gas-phase reaction TaF4(NHMe) → TaHF4 + HN=CH2 / PBE0-D3(BJ) (remark: not checked against measurements; the saddle lies below the separated products) / one-step enthalpic barrier at 298 K 205.6 kJ mol⁻¹ / entropy of activation at 298 K and 1 bar (one step) -6 J/(mol K)
InCl₃ + SiH₂Cl₂ → InHCl₂ + SiHCl₃ (gas-phase ligand exchange) / PW6B95-D3(BJ)//ωB97X-D3(BJ) (remark: not checked against measurements) / activation enthalpy ΔH‡ at 298 K for the singlet pathway from isolated reactants 63.2 kJ mol⁻¹
the gas-phase protolysis IrF6 + CH3CH(CH3)OH → Ir(CH3CH(CH3)O)F5 + HF / PBE0-D3(BJ)//ωB97X-D3(BJ) (remark: the same calculation in ωB97M-V missed its lab check on activation energies; strong spin-orbit coupling is left out) / ΔH‡ for the quartet channel at T = 298 K referenced to the isolated reactants 100.6 kJ mol⁻¹
gas-phase reaction Si(CH3)3(NHSi(CH3)3) + HOSiH2OSiH2OH → Si(CH3)3(OSiH2OSiH2OH) + Si(CH3)3(NH2), second reactant: a molecular model of a pair of neighbouring silanols; surface modeled: silica / ωB97M-V//ωB97X-D3(BJ) (remark: not checked against measurements; a proton relay through the neighboring OH wasn't searched, and can be far lower) / activation enthalpy ΔH‡ at 298 K for the singlet pathway from isolated reactants 49.6 kJ mol⁻¹
gas-phase reaction Ru(tmm)(CO)2 + Si(OH)(NH2)3 → RuH(OSi(NH2)3)(tmm)(CO)2, second reactant: a molecular model of a silanol on nitride; surface modeled: silicon nitride; tmm: trimethylenemethane / ωB97M-V//ωB97X-D3(BJ) (remark: not checked against measurements; the saddle lies below the product) / activation enthalpy ΔH‡ at 298 K for the singlet pathway from isolated reactants 85.9 kJ mol⁻¹
gas-phase reaction GaMe2(NHiPr) → GaMe2(NH2) + propene / ωB97M(2)//PBE0-D3(BJ) (remark: not checked against measurements) / one-step enthalpic barrier at 298 K 299.8 kJ mol⁻¹
the gas-phase addition CrO2Cl2 + H2O → CrO(OH)2Cl2 / r²SCAN-D4//ωB97X-D3(BJ) (remark: not checked against measurements) / activation enthalpy ΔH‡ at 298 K for the singlet pathway from isolated reactants 105.8 kJ mol⁻¹
gas-phase addition of H₂O to MoO₂I₂ to form MoO(OH)₂I₂ / ωB97M-V//ωB97X-D3(BJ) (remark: not checked against measurements) / activation enthalpy ΔH‡ at 298 K for the singlet pathway from isolated reactants 76.3 kJ mol⁻¹
gas-phase reaction Fe(hfac)3 + H2O → Fe(OH)(hfac)2 + Hhfac, hfac: hexafluoroacetylacetonato / r²SCAN-D4//PBE0-D3(BJ) (remark: not checked against measurements; the saddle lies below the separated products; a ground state's spin is unsure; the barrier from the reactants' complex may be much higher) / enthalpy of activation, ΔH‡, at T = 298 K for a single step, with separated reactants as the zero of enthalpy 63.8 kJ mol⁻¹
the gas-phase reaction Nb(CH3)3Cl2 → Nb(CH2)(CH3)Cl2 + CH4 / r²SCAN-D4//PBE0-D3(BJ) (remark: the same calculation in ωB97M-V missed its lab check on main-group barriers) / enthalpy barrier at 298 K for one step 140.4 kJ mol⁻¹
the gas-phase oxidative addition RhCl(CO)2 + CH3CH2I → Rh(C2H5)ClI(CO)2 / PBE0-D3(BJ)//ωB97X-D3(BJ) (remark: the same calculation in ωB97M-V missed its lab check on activation energies; backside and radical paths weren't searched) / activation enthalpy ΔH‡ at 298 K for the singlet pathway from isolated reactants 3.6 kJ mol⁻¹
the gas-phase reaction Te(NMe2)2 + H2O → Te(NMe2)(OH) + HNMe2 / r²SCAN-D4//PBE0-D3(BJ) (remark: not checked against measurements; the barrier from the reactants' complex may be much higher) / enthalpy of activation, ΔH‡, at T = 298 K for a single step, with separated reactants as the zero of enthalpy 16.5 kJ mol⁻¹